DFT results

Compound & Space group & Case & Functional & (PF/τ)_max (300 K, abs(S) ≥ 100 μV/K) [×10¹⁰ W/(m K² s)] & (PF/τ)_max (600 K, abs(S) ≥ 100 μV/K) [×10¹⁰ W/(m K² s)] \\
\hline
cubic Sn$_3$As$_4$ & P$\bar{4}$3m & electrons & HSE06 + SOC & 7.9 & 32 \\